| crystal | case | method | remark | result |
|---|---|---|---|---|
| Sn-doped GaN (P63mc, 2.78% of N sites substituted, 1.2×10²¹ cm⁻³) | neutral dopants on a regular lattice, r2SCAN cell of the dopant-free crystal, SOC off | LAK on r²SCAN geometries | not checked against measurements | calculated mean energy of the lowest minority-channel dopant-induced gap band relative to the valence-band maximum 1.42 eV; calculated low-energy edge of the first minority-channel impurity band in the forbidden gap, referenced to the valence band edge 1.36 eV; calculated maximum energy of the lowest minority-spin defect band in the gap above the valence band edge 1.44 eV; occupied fraction of the lowest minority-spin defect band inside the band gap 100 %; localisation on the Sn atom of the lowest minority-spin in-gap impurity band 34 %; weight of the lowest minority-spin in-gap impurity band on the atoms neighboring Sn 23 % |
| heavily Cd-doped 4H-SiC (P6_3mc) with 6.25% substitution on the Si sublattice (3.0×10²¹ cm⁻³) | charge-neutral periodic doping, hexagonal site bonded to 4 carbon atoms, cell fixed to the undoped r2SCAN lattice, dopant site symmetry 3m, no spin-orbit interaction | r2SCAN | not checked against measurements; another form is close in energy, and other methods may prefer it; the valence band edge is ill-defined | calculated mean energy of the lowest minority-channel dopant-induced gap band relative to the valence-band maximum 0.35 eV; calculated low-energy edge of the first minority-channel impurity band in the forbidden gap, referenced to the valence band edge 0.01 eV; calculated maximum energy of the lowest minority-spin defect band in the gap above the valence band edge 1.14 eV; occupied fraction of the lowest minority-spin defect band inside the band gap 79 %; localisation on the Cd atom of the lowest minority-spin in-gap impurity band 21 %; weight of the lowest minority-spin in-gap impurity band on the atoms neighboring Cd 45 % |